Simulation summary

According to r²SCAN+U, MgFeO2 (P21/c) has a formation energy from the elements of -2.23 eV per atom.